## ordered ZnSe0.25S0.75 in #215, holes
PBEsol on HSE06 bands+SOC results
highest phonon energy: 41 meV

## defect chalcopyrite HgAl2S4, mobile electrons
r2SCAN+SOC results
highest power factor over relaxation time (with a coefficient of at least 100 microvolt per K, 300 K): 2.2 ×10¹⁰ W/(m K² s)
highest power factor over relaxation time (with a coefficient of at least 100 microvolt per K, 600 K): 6.1 ×10¹⁰ W/(m K² s)
highest power factor over relaxation time (with a coefficient of at least 100 microvolt per K, 900 K): 16 ×10¹⁰ W/(m K² s)

## W3MoSe4S4 in #156
r2SCAN and r2SCAN+rVV10 results
remark: signs depend on the cell's orientation
ions' part of the Pockels coefficient (r33): 0.00 pm/V
ions' part of the Pockels coefficient (r22): -0.01 pm/V
ions' part of the Pockels coefficient (r51): 0.00 pm/V
ions' part of the Pockels coefficient (r13): 0.00 pm/V

## HgAsP in #156
HSE06+SOC results
undoped Seebeck coefficient with scattering by density of states (300 K): -912 μV/K
undoped Seebeck coefficient with scattering by density of states (600 K): -471 μV/K
undoped Seebeck coefficient with scattering by density of states (900 K): -321 μV/K

## MgHfN2 in #62
r2SCAN results
remark: without LO-TO splitting
highest zone-center phonon frequency: 751 cm-1

## antifluorite Rb2Se in Fm-3m, at 300 K
r2SCAN+rVV10 results
frequency below which heat is carried in 100 nm grains (50%): 42 cm-1
frequency below which heat is carried in 100 nm grains (90%): 78 cm-1

## ZrCuGa in #194
r2SCAN results
remark: has imaginary modes
most imaginary phonon frequency: -124 cm-1
highest phonon frequency: 270 cm-1

## fibrous red P in P-1
r2SCAN+rVV10 results
highest phonon frequency: 476 cm-1
mean phonon frequency: 295 cm-1
Debye temperature of the mean phonon frequency: 566 K
widest phonon gap: 35 cm-1
zero point energy: 54.9 meV/atom
isochoric specific heat at 298 K: 0.666 J/(g K)
experimental value: P (red): Debye temperature = 325 K (0 K)